Simulation summary

Task: estimate the r²SCAN+rVV10 result for hexagonal Nb2Te3Se [P-6m2].
Answer: resistivity–mean free path product along the worst axis 182 ×10⁻¹⁶ Ω m² and spin polarisation of the current 2 %

Task: estimate the r²SCAN result for tetragonal Zr3S [I-4].
Answer: resistivity–mean free path product along the worst axis 36.1 ×10⁻¹⁶ Ω m²

Task: estimate the r²SCAN result for orthorhombic Sr2Pd5Cu5 [Pmmm].
Answer: resistivity–mean free path product along the worst axis 27.3 ×10⁻¹⁶ Ω m²

Q: What does r²SCAN give for tetragonal SrRh2Ga2 [I4/mmm]?
A: The resistivity–mean free path product along the worst axis is 39.8 ×10⁻¹⁶ Ω m².